r²SCAN+rVV10 run on Ti(NMe2)4 adsorbed on bare Ru(0001), molecular adsorption, coverage 0.99 nm⁻² finished: shortest bond from adsorbate Ti to surface Ru = 2.77 Å, shortest bond from adsorbate N to surface Ru = 2.17 Å, largest change in Ti-N bond length on adsorption = 0.153 Å, largest change in C-H bond length on adsorption = 0.022 Å, largest change in C-N bond length on adsorption = 0.019 Å